First-principles data

MgRu4FeGa2 in P4/mmm, tetragonal | PBEsol+DMFT (remark: not the ground state) | largest persistent d-electron local moment in the paramagnet: 2.322 μB | largest equal-time local magnetic moment of any d shell: 2.628 μB
HfTaFe4 in P-3m1, trigonal, neutral V_Fe defect (site 2 of 3), 36-atom cell | PBEsol+DMFT | largest persistent d-electron local moment in the paramagnet: 1.084 μB | largest equal-time local magnetic moment of any d shell: 2.086 μB
VPd6Cu2 in C2/m | PBEsol+DMFT | largest persistent d-electron local moment in the paramagnet: 1.111 μB | largest equal-time local magnetic moment of any d shell: 2.149 μB | quasi-particle mass in units of the bare band mass: 1.547
Heusler TiCo2Al in Fm-3m, Nb substituting for Ti, 1 in 8 | PBEsol+DMFT | largest persistent d-electron local moment in the paramagnet: 0.391 μB | largest equal-time local magnetic moment of any d shell: 1.702 μB
Mg2Co2Ge in P4/mbm, In substituting for Ge, 12.5% In | PBEsol+DMFT | largest persistent d-electron local moment in the paramagnet: 0.229 μB | largest equal-time local magnetic moment of any d shell: 1.364 μB
MnNi4Si6 in I-42m, tetragonal | PBEsol+DMFT | largest persistent d-electron local moment in the paramagnet: 3.498 μB | largest equal-time local magnetic moment of any d shell: 3.650 μB
CaCoTeO5 in C2/c | PBEsol+DMFT | largest persistent d-electron local moment in the paramagnet: 2.847 μB | largest equal-time local magnetic moment of any d shell: 2.877 μB
MnPd5Si in P4/mmm, tetragonal, neutral Mn_Si defect, 28-atom cell | PBEsol+DMFT | largest persistent d-electron local moment in the paramagnet: 4.120 μB | largest equal-time local magnetic moment of any d shell: 4.199 μB
Fe3CoNi3 in R3m, rhombohedral, (11-20)-oriented surface, 3.7 Å film | PBEsol+DMFT | largest persistent d-electron local moment in the paramagnet: 2.692 μB | largest equal-time local magnetic moment of any d shell: 2.864 μB
MnPt14Pd in P4/mmm, tetragonal, neutral V_Pt defect (site 3 of 5), 32-atom cell | PBEsol+DMFT | largest persistent d-electron local moment in the paramagnet: 3.961 μB | largest equal-time local magnetic moment of any d shell: 4.060 μB
MnGeSe4 in P2/m | PBEsol+DMFT | largest persistent d-electron local moment in the paramagnet: 3.018 μB | largest equal-time local magnetic moment of any d shell: 3.280 μB
FeCoPt2 in Cm, monoclinic, (010)-oriented surface, 4.0 Å film | PBEsol+DMFT | largest persistent d-electron local moment in the paramagnet: 2.886 μB | largest equal-time local magnetic moment of any d shell: 3.010 μB
Ta2MoGa in P4/mmm | PBEsol+DMFT | largest persistent d-electron local moment in the paramagnet: 0.042 μB | largest equal-time local magnetic moment of any d shell: 1.661 μB
Ca2RhPdN in P4/mmm, tetragonal | PBEsol+DMFT | largest persistent d-electron local moment in the paramagnet: 0.056 μB | largest equal-time local magnetic moment of any d shell: 1.169 μB
WPd2 in I4/mmm, tetragonal, Mo_W defect, 20% Mo | PBEsol+DMFT | largest persistent d-electron local moment in the paramagnet: 0.133 μB | largest equal-time local magnetic moment of any d shell: 1.785 μB
Mn3Sb2 in R-3m, rhombohedral, (10-11)-oriented surface, 13.4 Å film | PBEsol+DMFT | largest persistent d-electron local moment in the paramagnet: 2.923 μB | largest equal-time local magnetic moment of any d shell: 3.241 μB